Simulation summary

compound  symmetry  system  method  remark  result
CrRu2 (10-10)  P6_3/mmc  t_film = 14.2 Å  DFT-LDA  doubtful: it includes the strain energy of another functional's geometry  γ_surf 3.5 J m-2
ScIn4GaN6  Cm  neutral indium monovacancy (VIn) (site 3 of 4), calculated in a cell of 36 atoms  HSE06 hybrid DFT  doubtful: the cell's symmetry or starting geometry may have kept it from a lower structure  calculated largest energy gap near the Fermi level 0.458 eV; calculated HOMO-LUMO gap 0.458 eV
Sr4HfCoO8  Cmmm  neutral oxygen self-interstitial (O_{i}), 28-atom simulation cell, with respect to the elemental phases  r2SCAN meta-GGA  doubtful  ΔE_f 0.4 eV
SiS  Cmc2_1  -  r²SCAN+D3(BJ)  -  volume per atom 22 Å³/atom
Mg3Y4Ru2 (110)  P2/m  t_film = 13.6 Å  HSE06 hybrid DFT  -  calculated energy band gap 0.0 eV
TiMoSe4  -  2D sheet  WC  -  work function 5.7 eV
Fe4Co3 (100)  I4/mmm  t_film = 7.0 Å  HSE06 hybrid DFT  doubtful: the cells may be in different spin or electronic states, so their differences needn't come from the stated change  work function 3.6 eV
Cs2GeF2BrCl3  Fmm2  -  PET-MAD-S 1.6 (machine-learned potential)  -  heat of formation -2.0 eV/atom